OFR2 run on ordered Zr0.5Ti0.5Te0.5SeS0.5 in P2/m (remark: doubtful: it includes the strain energy of another functional's geometry) finished: energy of mixing from ZrTiSe2S2 and ZrTiTe2Se2 in the P2/m structure = 9.071 meV/atom